SevenNet-0 (machine-learned potential) run on rhombohedral Cs2 Lu1 Sc1 Se4 (No. 166) finished: lowest zone-center optical phonon frequency (negative if imaginary) = 28.80 cm-1
DFT-r2SCAN run on SrAuAs (P-6m2) finished: Debye temperature from elastic wave velocities = 230.2 K